Calculated properties

According to GGA-PBEsol, the band of the N-H stretch of NH bonded to C and Hf (one mode per cell) at the reacting site after the step O-HfCl3* + MeNH2 → O-HfCl2(NHMe)* + HCl (earlier: HfCl4 binds at O-H and loses Cl as HCl) on α-cristobalite SiO2(101) with 4.9 single silanols per nm² (1.6 nm² cell) (remark: such values missed their lab check in r2SCAN+rVV10; another conformer than in r2SCAN+rVV10; the product may have lower forms) has a ν̃_harm of 3366 cm^-1.
At the harmonic transition-state theory on optB88-vdW//rev-vdW-DF2 level, the reaction Sc(N(CH3)2)3* → Sc(N(CH3)2)2* + N(CH3)2* on Al/Sc-terminated Al3Sc(111) precovered with 10.3 H per nm² (cell cross-section 2.03 nm^2) (remark: the same calculation in rev-vdW-DF2 missed its lab check on clean surfaces' barriers; may be too fast, as any rise to the separated fragments isn't counted) shows a log10 of the reactive uptake coefficient at 300 °C, excluding site blocking by the layer of 0.0.
According to r²SCAN+rVV10//rev-vdW-DF2, Ni(CH2CHCH2)2* scission to Ni(CH2CHCH2)(CH2CCH2)* + H* over Ni-terminated δ-phase Ni2Si (100) (lattice axes b < a < c) carrying 2.9 preadsorbed CH2CHCH2 per nm² (cell cross-section 1.05 nm^2) (remark: the same calculation in rev-vdW-DF2 missed its lab check on clean surfaces' barriers; the layer rearranges into a higher form than its reference, and a lower one may exist) has an activation energy from the adsorbed reactant of 1.08 eV and a saddle-point energy with respect to the gaseous reactant of 0.07 eV.
According to PBEsol on HSE06 geometries, an O vacancy with added 2 H (charge +4; 6.0 Å into the amorphous InGaZnO4 from the interface; nearest its centre are O at 2.0 Å, O at 2.2 Å and H at 2.3 Å) in a stack of amorphous SiO2 on amorphous InGaZnO4 (remark: atoms' shifts narrowly missed their lab check; one small model of the interface; includes a wider rearrangement of the stack; an unsure alignment; the passivant doesn't stay bonded at the defect) has a defect-induced initial-state O 1s CLS of a single atom at 3.6 Å from the centre of the defect of 0.70 eV, a defect-induced initial-state O 1s CLS of a single atom at 3.9 Å from the centre of the defect of 0.59 eV, a defect-induced initial-state Zn 2p CLS of a single atom at 4.1 Å from the centre of the defect of 0.77 eV, a defect-induced initial-state O 1s CLS of a single atom at 4.4 Å from the centre of the defect of 1.09 eV, a defect-induced initial-state O 1s CLS of a single atom at 5.0 Å from the centre of the defect of 0.45 eV and a defect-induced initial-state In 3d CLS of a single atom at 5.0 Å from the centre of the defect of 0.54 eV.
According to r²SCAN+rVV10, S-covered Al(100) at a coverage of 6.3 S atoms/nm², starting from the clean surface (1.27 nm^2 surface supercell) (remark: a rebuilt layer, which a real surface needn't reach) has a pre-modification mean Bader charge of surface Al that becomes bonded to 1 added S of 0.00 e, a mean Al–Al back-bond length before modification, for back bonds that stay intact, surface Al bonded to 1 of the added S of 2.839 angstrom and a mean bond distance from surface Al carrying 1 added S to its back-bonded Al neighbors, intact bonds, after modification of 2.974 angstrom.
At the HSE06 ΔSCF on r²SCAN+rVV10 geometries level, a Cl atom (in Cl5Si2; bonded to Si; one of 4 alike) of the adsorbed product of the step O-H* + Si2Cl6 → O-Si(SiCl3)Cl2* + HCl (SiCl3 = trichlorosilyl) on OH-terminated bixbyite In2O3(111) with a bridging OH density of 3.4 nm⁻² (surface coverage 0.56 nm⁻²) (remark: not checked against measurements; the product may have lower forms) shows a Cl 2p3/2 core-level shift (CLS) from the line of Cl bound to Si in gas-phase Si2Cl6 of -2.40 eV.
According to PBE0-D3(BJ)/SMD//B3LYP-D4, HF attack on a TaO(OH)2-OTaO(OH)2 cluster representing Ta2O5 with Ta–O bond rupture in aqueous medium (with 2 extra explicit water molecules and 1 M etchant, route where the new group first attaches to the metal) (remark: this method missed its lab check; includes the metal's uptake of water; the metal may hold too few waters; forms with a further bridge, which can be much lower, were left out) has a free energy of the pre-reaction complex with respect to the isolated reactants at 25 °C of -27.7 kJ mol⁻¹, a Gibbs free energy change from the separated reactants to the bond-intact intermediate bearing a new non-water ligand on the metal center at 25 °C of -77.9 kJ mol⁻¹ and a ΔG(separated reactants → product complex) at 25 °C of -40.8 kJ mol⁻¹.
At the DD-PBE0 on HSE06 geometries level, a F_{i}-Nb_{Zr} pair in monoclinic ZrO2 in P2_1/c, monoclinic (charge -1, spin 1/2, about C1 symmetry, nucleus: Zr with 7 O at 2.06 to 2.24 Å, 3.42 Å from the atom with the most spin) (remark: hardly checked against measurements for such a metal; the isotropic part is numerically unsure by about 3 MHz; the isotropic part lacks core polarization) shows a ⁹¹Zr isotropic hyperfine coupling constant of -8.11 MHz.